DFT results

We ran GGA-PBEsol on orthorhombic Sr₂AgZn (Amm2) and found that its transverse speed of sound in a polycrystal is 1.671 km/s and its elastic Debye temperature is 178.3 K.
When trigonal Ga₂BP₃ (P3m1) is calculated with GGA-PBEsol, the transverse speed of sound in a polycrystal is 4.075 km/s and the elastic Debye temperature is 521.2 K.
We ran r²SCAN on Hf4Ti2Si3Ge (Amm2) and found that its transverse speed of sound in a polycrystal is 3.396 km/s and its elastic Debye temperature is 432.3 K.
We ran SevenNet-0 (machine-learned potential) on tetragonal NbV₅Ni₂ (P4̄m2) and found that its transverse speed of sound in a polycrystal is 2.640 km/s and its elastic Debye temperature is 372.1 K.
When Cu4Cd2Ge2SeSTe6 (Cm) is calculated with MACE-MPA-0 (machine-learned potential), the transverse speed of sound in a polycrystal is 1.720 km/s and the elastic Debye temperature is 189.6 K.
We ran GGA-PBEsol on tetragonal BaMoFeP₂ (I4̄m2) and found that its transverse speed of sound in a polycrystal is 2.564 km/s and its elastic Debye temperature is 317.8 K.
When monoclinic Mg₂Cd₄SeS₄Te (Cm) is calculated with PET-OMAD-S (machine-learned potential), the transverse speed of sound in a polycrystal is 1.844 km/s and the elastic Debye temperature is 208.7 K.
We ran SevenNet-l3i5 (machine-learned potential) on monoclinic Zr₃Nb₂TaGe₄ (P2/m) and found that its transverse speed of sound in a polycrystal is 2.623 km/s and its elastic Debye temperature is 332.1 K.
We ran r²SCAN on orthorhombic Hf₅ZrAlAs₂ (Amm2) and found that its transverse speed of sound in a polycrystal is 2.580 km/s and its elastic Debye temperature is 316.9 K.
We ran PET-OMat-S (machine-learned potential) on rhombohedral Ni₆Co₂CuIn₆ (R3̄) and found that its transverse speed of sound in a polycrystal is 1.942 km/s and its elastic Debye temperature is 257.8 K.
When orthorhombic Rb₂K₂Cd₂SnSi (Amm2) is calculated with GGA-PBEsol, the transverse speed of sound in a polycrystal is 1.485 km/s and the elastic Debye temperature is 149.1 K.
When orthorhombic Ru₅Ni₃Ir₃Co (Imm2) is calculated with PET-OMat-S (machine-learned potential), the transverse speed of sound in a polycrystal is 3.041 km/s and the elastic Debye temperature is 428.7 K.
We ran PET-OMat-S (machine-learned potential) on monoclinic Sr₃CaPd₄Cu₂Ge₆ (Cm) and found that its transverse speed of sound in a polycrystal is 2.025 km/s and its elastic Debye temperature is 244.4 K.
When BaLuAuTe3 (Cmcm) is calculated with GGA-PBEsol, the transverse speed of sound in a polycrystal is 1.510 km/s and the elastic Debye temperature is 161.7 K.
When orthorhombic Mg₂ZnNiO₄ (Cmmm) is calculated with HSE (remark: not the ground state), the transverse speed of sound in a polycrystal is 4.580 km/s and the elastic Debye temperature is 718.5 K.
We ran SevenNet-l3i5 (machine-learned potential) on monoclinic Lu₂TaNbO₈ (C2) and found that its transverse speed of sound in a polycrystal is 2.744 km/s and its elastic Debye temperature is 398.6 K.
We ran r²SCAN on tetragonal ScAl₃Ge₂Se₂ (I4/mmm) and found that its transverse speed of sound in a polycrystal is 2.864 km/s and its elastic Debye temperature is 352.0 K.
When monoclinic SrAgBiSe₃ (P2₁/m) is calculated with GGA-PBEsol, the transverse speed of sound in a polycrystal is 1.794 km/s and the elastic Debye temperature is 199.9 K.
When monoclinic NbW₂Pt₂Si₆ (Cm) is calculated with GGA-PBEsol, the transverse speed of sound in a polycrystal is 2.640 km/s and the elastic Debye temperature is 363.1 K.
We ran MACE-MPA-0 (machine-learned potential) on monoclinic Sr₂As₃P₃ (Cm) and found that its transverse speed of sound in a polycrystal is 2.404 km/s and its elastic Debye temperature is 276.9 K.
When Mg2ZnHgSi4As8 (Pm) is calculated with GGA-PBEsol, the transverse speed of sound in a polycrystal is 2.205 km/s and the elastic Debye temperature is 258.0 K.
When monoclinic SnPb₃O₈ (Pm) is calculated with MACE-MPA-0 (machine-learned potential), the transverse speed of sound in a polycrystal is 2.095 km/s and the elastic Debye temperature is 293.6 K.
We ran SevenNet-0 (machine-learned potential) on CsRbCd2OSe2 (P-1) and found that its transverse speed of sound in a polycrystal is 1.381 km/s and its elastic Debye temperature is 147.2 K.
We ran PET-OMat-S (machine-learned potential) on Ta8AgAu3 (P1) and found that its transverse speed of sound in a polycrystal is 1.696 km/s and its elastic Debye temperature is 216.9 K.
We ran GGA-PBEsol on cubic Cd₃SnTe₄ (Pm3̄m) and found that its transverse speed of sound in a polycrystal is 1.889 km/s and its elastic Debye temperature is 207.2 K.
When rhombohedral Ru₂Ni₃Cu₂ (R3̄m) is calculated with GGA-PBEsol, the transverse speed of sound in a polycrystal is 3.021 km/s and the elastic Debye temperature is 442.5 K.
We ran GGA-PBEsol on rhombohedral RbK₂TiCl₆ (R3̄) and found that its transverse speed of sound in a polycrystal is 1.603 km/s and its elastic Debye temperature is 172.0 K.
When orthorhombic LuBiO₃ (Pnma) is calculated with GGA-PBEsol, the transverse speed of sound in a polycrystal is 2.495 km/s and the elastic Debye temperature is 342.6 K.
We ran MACE-MPA-0 (machine-learned potential) on Ca3MgB16 (Pm) and found that its transverse speed of sound in a polycrystal is 6.010 km/s and its elastic Debye temperature is 934.9 K.
We ran MACE-MPA-0 (machine-learned potential) on IrRh5Co8 (C2) and found that its transverse speed of sound in a polycrystal is 3.204 km/s and its elastic Debye temperature is 456.8 K.
When monoclinic Zn₄SnPbGe₂As₈ (C2) is calculated with PET-MAD-S 1.6+D3(BJ) (machine-learned potential), the transverse speed of sound in a polycrystal is 2.446 km/s and the elastic Debye temperature is 281.7 K.
We ran PET-OMat-S+D3(BJ) (machine-learned potential) on monoclinic MgAl₂Se₃S (Cm) and found that its transverse speed of sound in a polycrystal is 2.437 km/s and its elastic Debye temperature is 282.1 K.